Simulation summary

Zr2Se2S (R-3m, no. 166); r2SCAN+rVV10; ΔHf: -1.64 eV atom⁻¹
Ba3Zn4 (Cmcm, no. 63); DFT (r2SCAN); crystal density: 5.17 g/cm³; energy above the convex hull of competing phases: 36 meV/atom; cohesion energy: 1.89 eV atom⁻¹; DOS at the Fermi level: 0.70 per eV per atom
Zr3AlO (Cmcm, no. 63); r2SCAN+rVV10; magnetic moment per atom: 0.00 μB per atom
PrPdGa (Pnma); DFT (r2SCAN); atomic volume: 21.2 Å³ per atom
Fe4Al3 (I4/mmm, no. 139); DFT (r2SCAN); magnetic moment per atom: 0.00 μB per atom
Y3SnSe2 (P-3m1, no. 164); DFT (r2SCAN); modulus of rigidity: 39 GPa; Young's modulus E: 97 GPa
Mg3In2S6 (R3, no. 146); DFT (r2SCAN); aa component of the lattice thermal conductivity tensor at 300 K (BTE with r2SCAN force constants): 4.17 W/(m·K); phonon thermal conductivity along b at 300 K from r²SCAN Boltzmann transport calculations: 4.17 W/(m·K); κph ∥ c (300 K, BTE, r2SCAN): 4.83 W/(m·K); phonon mean free path at 50% cumulative lattice thermal conductivity at 300 K (BTE, r2SCAN): 76.1 nm; direction-averaged phonon thermal conductivity of the isotopically pure crystal at 300 K from the Boltzmann transport equation with r2SCAN: 4.42 W/(m·K); four-phonon scattering rate of heat-carrying phonons normalized to their total rate at 300 K (Boltzmann equation, r2SCAN functional): 8.3 %
Sn5W8O22 (P6_3/m, no. 176), element: Sn; r2SCAN, harmonic; r2SCAN rms vibrational amplitude of Sn per Cartesian direction at 298 K: 0.089 Å
BiRuTe (P21/c); r2SCAN+rVV10; frequency of the lowest-lying optical mode: 66 1/cm; maximum phonon frequency ω_max at Γ (with NAC): 265 1/cm
CsPN2 (C2/c, no. 15); r2SCAN's bands fitted to HSE06's (with spin-orbit coupling); electronic band gap used (HSE06 hybrid functional, spin-orbit effects included): 4.71 eV
HgGeTe (Imm2, no. 44); r2SCAN+rVV10; calculated energy band gap: 0.00 eV
CaCrF6 (R-3, no. 148); r2SCANh (remark: the magnetic order is undecided); largest atomic magnetic moment: 1.63 μB; volume magnetization μ0M: 0.20 T; lowest energy among non-FM spin configurations, referenced to FM: 0.0 meV per magnetic atom